Compound & Symmetry & System & measured & Method & Result \\
\hline
6R-TaSe2 & R3m & -1% biaxial strain in the (0001) plane & unstrained TaSe2 (2H, P63/mmc): density = 8.669 g/cm³; unstrained TaSe2 (6R, R3m): a = 3.46 Å & r2SCAN+D3(BJ) & lattice parameter a 3.431 angstrom; unit-cell parameter c 38.02 angstrom; ρ 8.709 g/cm^3; mean distance to the closest neighbouring atom 2.582 angstrom; d$_{min}$(Se–first shell) 2.580 angstrom; longest Se bond length in the first coordination shell 2.587 angstrom \\
MnNi$_5$Cu$_2$ & I4/mmm & - & - & DFT (PBEsol) & lattice parameter a 3.525 angstrom; unit-cell parameter c 13.89 angstrom; ρ 9.144 g/cm^3; mean distance to the closest neighbouring atom 2.465 angstrom \\
Mg$_5$Zn & Amm2 & (100)-plane biaxial strain: +1% & - & r2SCAN meta-GGA & lattice parameter a 4.942 angstrom; length of lattice vector b 3.201 angstrom; unit-cell parameter c 16.02 angstrom; ρ 2.449 g/cm^3; mean distance to the closest neighbouring atom 3.025 angstrom; d$_{min}$(Mg–first shell) 2.990 angstrom \\
Y$_8$ON & C2 & (010)-plane biaxial strain: -1.5% & - & r2SCAN meta-GGA & lattice parameter a 11.54 angstrom; length of lattice vector b 5.442 angstrom; unit-cell parameter c 10.38 angstrom; ρ 4.232 g/cm^3; mean distance to the closest neighbouring atom 2.188 angstrom; d$_{min}$(N–first shell) 2.183 angstrom \\
C10H5ClO3 & P-1 & at 6 GPa & - & r2SCAN+D3(BJ) & lattice parameter a 3.432 angstrom; length of lattice vector b 5.444 angstrom; unit-cell parameter c 17.79 angstrom; ρ 2.109 g/cm^3; mean distance to the closest neighbouring atom 1.212 angstrom; d$_{min}$(Cl–first shell) 1.723 angstrom \\
ScInAlN$_3$ & P3m1 & +1.2% [0001] uniaxial strain & - & r2SCAN meta-GGA & lattice parameter a 3.382 angstrom; unit-cell parameter c 16.39 angstrom; ρ 4.681 g/cm^3; mean distance to the closest neighbouring atom 2.016 angstrom; d$_{min}$(In–first shell) 2.112 angstrom; longest In bond length in the first coordination shell 2.221 angstrom \\
HfNi$_2$Al$_5$ & I4/mmm & (001)-plane biaxial strain: -4.5% & - & r2SCAN meta-GGA & lattice parameter a 3.799 angstrom; unit-cell parameter c 14.89 angstrom; ρ 6.658 g/cm^3; mean distance to the closest neighbouring atom 2.473 angstrom; d$_{min}$(Ni–first shell) 2.401 angstrom; longest Ni bond length in the first coordination shell 2.692 angstrom \\
MnFe$_2$Pt$_2$Ni$_5$ & P4mm & -2.4% [001] uniaxial strain & - & DFT (PBEsol) & lattice parameter a 2.644 angstrom; unit-cell parameter c 16.92 angstrom; ρ 11.94 g/cm^3; mean distance to the closest neighbouring atom 2.487 angstrom; d$_{min}$(Fe–first shell) 2.442 angstrom; longest Fe bond length in the first coordination shell 2.644 angstrom \\